Simulation summary

| crystal | symmetry | case | functional | ΔE vs. the undeformed cell [meV/atom] | uniaxial stress (tension positive) [GPa] |
|---|---|---|---|---|---|
| SrCa3Hg2Sn2 | P-4m2 | +1.5% uniaxial strain along [001] | PET-MAD-S 1.6 (machine-learned potential) | 1.691 | 1.241 |